[HISS] InGaZnO4 in P2/m, Zn on Ga's site, with its cations ordered, net spin 1 μB at charge 0 and 0 μB at charge -1 (remark: this method missed its lab check): ε(−/0) − E_v = 1.15 eV, E_c − ε(−/0) = 2.90 eV
[dielectric-dependent range-separated hybrid r²SCAN] As on In's site in free-standing monolayer InSe (remark: a charge is only barely stable; such values missed their lab check): ε(2−/−) − E_v = 3.16 eV, E_c − ε(2−/−) = 0.01 eV, vacuum-referenced (-1/-2) charge transition level = -3.78 eV
[DD-RSH-CAM] wurtzite CdS in P63mc, P on Cd's site: ε(+/3+) − E_v = 1.28 eV, E_c − ε(+/3+) = 1.53 eV
[r²SCAN] 4H-silicon carbide in P6₃mc, H interstitial complexed with a C antisite on the Si site, at a hexagonal (h) Si lattice site, total spin moment 0 μB in the +1 charge state and 1 μB in the 0 charge state, a metastable rather than ground state in the +1 charge state (remark: this method missed its lab check): ε(0/+) − E_v = 1.06 eV, E_c − ε(0/+) = 1.55 eV
[DD-r²SCAN] HfO₂ (hafnium oxide) in Pca2₁, Hf-site Ti complexed with O-site C, lowest-energy configuration for each charge state (remark: the pair may not be bound; its two charges lie on unlike sites or axes; not checked against measurements): ε(3−/2−) − E_v = 5.36 eV, pressure coefficient of the energy separation from the VBM up to the (-2/-3) level = 42 meV/GPa, pressure derivative of the (-2/-3) level depth below the conduction-band minimum = -31 meV/GPa
[G₀W₀@r²SCAN + r²SCAN relaxation energies] C (carbon) in Fd3̄m, Br substitutional (remark: the host's gap may be too narrow; not converged with the cell's size; not checked against measurements): ε(0/+) − E_v = 3.33 eV
[HSE] wurtzite gallium nitride in P6₃mc, N-site Ge, total spin moment of 0 μB in the +5 charge state and 1 μB in the +4 charge state, with a metastable structure in the +5 charge state (remark: it has rearranged away from the named sites; the same atoms are lower as another defect; one charge is never the lowest (negative U); an unsure charge correction; one charge would lose its carrier to a band): ε(4+/5+) − E_v = -0.02 eV, E_c − ε(4+/5+) = 3.23 eV
[HSE06 + a hydrogenic model with r²SCAN's band mass] rutile germanium dioxide in P4₂/mnm, Zn interstitial (remark: a lower state may be missing; the host's gap may be too narrow; this method missed its lab check): ε(+/2+) − E_v = 3.72 eV, E_c − ε(+/2+) = 0.09 eV, ε(0/+) − E_v = 3.78 eV, E_c − ε(0/+) = 0.02 eV
[dielectric-dependent range-separated hybrid r²SCAN] adatom of H on free-standing monolayer MoS2 (2H) under 4% biaxial tension (remark: a shallow level, mostly set by the cell's size; depends on the cell's size; such values missed their lab check): ε(0/+) − E_v = 1.04 eV, E_c − ε(0/+) = 0.72 eV, vacuum-referenced (+1/0) charge transition level = -5.33 eV
[HSE] In adatom on a freestanding 2H-MoSe₂ monolayer (remark: the defect holds the carrier little better than the perfect sheet does; such values missed their lab check): ε(−/0) − E_v = 2.24 eV, E_c − ε(−/0) = -0.26 eV, vacuum-referenced (0/-1) charge transition level = -3.49 eV
[r²SCAN] corundum (alumina), native O interstitial complexed with Al-site Si, lowest-energy configuration for each charge state (remark: not checked against measurements): ε(3−/−) − E_v = 6.58 eV, pressure coefficient of the energy separation from the VBM up to the (-1/-3) level = 43 meV/GPa, pressure derivative of the (-1/-3) level depth below the conduction-band minimum = 7 meV/GPa
[DD-r²SCAN] CuAu-I ordered InGaAs2 in P-4m2, As on Ga's site, an ordered alloy, in its lowest form at each charge (remark: not checked against measurements): ε(0/+) − E_v = 0.52 eV, pressure coefficient of the energy separation from the VBM up to the (+1/0) level = 14 meV/GPa, pressure derivative of the (+1/0) level depth below the conduction-band minimum = 86 meV/GPa